First-principles data

Crystal	Space group	System	Theory	Remark	Result
Nb2CoAl4	Cm, No. 8	ISPIN = 1	r2SCAN+rVV10	-	near-Fermi-level density of states (DOS, window half-width ≈ 0.4 eV) 0.557 states/eV per atom
Fr3HI2	P-3m1, No. 164	-	HSEsol	doubtful	orientationally averaged effective hole mass (harmonic average) 6.692 m_e
UAu2	Cmmm, No. 65	under biaxial strain of +3% in the (001) plane, other dimensions fixed	r2SCAN-L	-	magnetic moment per atom 0.0 μB per atom
YHBrI	P-3m1	-	GW (G₀W₀@HSE06)	-	calculated direct band gap 5.161 eV